{"compound": "TaNb3Co8Al4", "space_group": "Pm-3m, no. 221", "method": "r²SCAN", "remark": "doubtful: it includes the strain energy of another functional's geometry", "ΔEf [eV atom⁻¹]": -0.49}
{"compound": "Tl2In2SbTe3", "space_group": "Imm2, no. 44", "method": "PET-OMat-S (machine-learned potential)", "ΔEf [eV atom⁻¹]": -0.17}